Simulation summary

Formula	Case	Theory	Remark	RA [fΩ m²]	R̄ [%]	G/A (Landauer) [×10¹⁵ S/m²]
Al-terminated θ-CuAl2(110) / 1 atomic plane of rock-salt TiN(001) / Al-terminated θ-CuAl2(110) junction	layers given from bottom to top, coincidence supercell of 5:12:5 surface cells, strain ≤ 2.8%, close-packed directions rotated by 16° then 16° from one crystal to the next	r2SCAN + Landauer transport	this method missed its lab check on sharp joins of pure metals; an idealized interface	1.94	63.3	0.3273